1. TiN/o-Hf0.5Zr0.5O2/TiN stack in short circuit ((001)-oriented Pca2_1 film, Ti-terminated (111) electrodes), 8 cation planes thick, ordered alloy, rock-salt TiN strained to fit the film, single domain, polarization counted from cubic fluorite, with Si in place of all the outermost cations at its top interface, at the bottom electrode: RPBE on r2SCAN+rVV10 geometries (remark: the same calculation in r2SCAN+rVV10 missed its lab check; an interface reacted; includes any change in the interface's bonding) change in electron Schottky barrier height on polarization reversal (P away from minus toward the electrode) 0.48 eV